DFT results

We ran PBEsol on Hf4AgC2S [P-6m2] and found that its resistivity at 300 K is 44 μΩ cm.
We ran AM05 on CuCo3W2 [No. 166] (on the lattice of Nb2Co3Cu) and found that its density of states within about 0.2 eV of the Fermi level is 1.432 states/eV per atom, its spin polarisation near the Fermi level is -18.72 % and its largest spin moment on one atom is 0.466 μB.
When MoNb4 [No. 87] is calculated with r²SCAN+rVV10, the density of states within about 0.2 eV of the Fermi level is 1.117 states/eV per atom.
We ran HSE12s on PtIr5 [No. 65] and found that its bulk modulus is 382 GPa.
When A15 V3Si [No. 223] (-2% uniaxial strain along [110]) is calculated with PET-MAD-S 1.6 (machine-learned potential), the energy relative to the unstrained cell is 3.614 meV/atom and the uniaxial stress, positive in tension is -4.472 GPa.
When RaPbSe2 [R-3m] is calculated with r²SCAN, the mean electron mass is 0.25 electron masses.
When hcp Cd (-1.5% uniaxial strain along [11-20]) is calculated with optPBE-vdW (remark: without LO-TO splitting), the top optical phonon is 102 cm⁻¹.
We ran r²SCAN+D3(BJ) on YCdRbBr5Cl [No. 1] and found that its mean electronic relative permittivity is 2.870 and its long-wavelength refractive index (mean over directions) is 1.694.
When Ca3LaFe4C4 [I4mm] (-1% biaxial strain in the (100) plane) is calculated with r²SCAN, the computed band gap is 0.0 eV.
When YbCs2Cl4 [No. 139] is calculated with PET-OMat-S (machine-learned potential) (remark: without LO-TO splitting), the top optical phonon is 248 cm⁻¹.
When Pt2PdAl [P4/mbm] is calculated with mBEEF, the density of states within about 0.4 eV of the Fermi level is 0.580 states/eV per atom.
When HfPdZn4 [P6/mmm] is calculated with r²SCAN, the energy of formation is -0.3 eV per atom.
We ran PBEsol on Cs2TlVSe4 [I-42m] and found that its lowest optical phonon at the zone centre (negative if imaginary) is 31.54 cm⁻¹.
We ran PBEsol on Zr5Ta2 [No. 139] and found that its lowest optical phonon at the zone centre (negative if imaginary) is 52.37 cm⁻¹.
When CoIrV [No. 194] (+0.75% biaxial strain in the (0001) plane) is calculated with PBEsol, the lowest optical phonon at the zone centre (negative if imaginary) is 112.2 cm⁻¹.
We ran HSE06 on AlGa2As3 [No. 156] and found that its lattice constant a is 4.008 Å, its lattice constant c is 19.79 Å, its density is 4.717 g/cm³ and its mean distance to the nearest neighbour is 2.458 Å.